Calculations on PrPdSb (P6_3/mmc, No. 194) with GGA-PBEsol yield a bulk elastic modulus of 92 GPa.

Calculations on a (20-23)-oriented hexagonal Laves phase MgIr2 surface with r²SCAN yield a specific surface energy of 2.00 J m⁻².

Calculations on K6BaBr8 (Fm-3m, No. 225) with r2SCAN+rVV10 yield a mean atomic volume of 37.9 Å^3/atom.

With r²SCAN, we obtain for zinc at an interstitial site (Zn_i) in Ni7Pt3 (Pmm2, No. 25) (remark: with one Ni atom pushed out of its site, with the framework broken) a binding energy (BE) of one additional Zn atom of -2.24 eV.

With r²SCAN, we obtain for a (2 2 1)-oriented Th2Fe3B6 surface (Cmmm, No. 65) an E_ads(O) from r2SCAN of -1.716 eV.

Calculations on a (10-10)-oriented Rb3As surface (P6_3/mmc, No. 194) with r²SCAN yield an E_ads(N) from r2SCAN of 1.27 eV.

With r²SCAN, we obtain for Ra5Nb5O17 (Immm) a density of 7.67 g/cm3, a formation energy ΔE_cp relative to the most competing phases of 23 meV/atom, an E_coh per atom of 6.32 eV atom⁻¹ and a total density of states (TDOS) at E_F of 0.10 per eV per atom.

With r²SCAN, we obtain for Heusler Pd2HfGa a net magnetic moment μ of 0.00 μB/atom.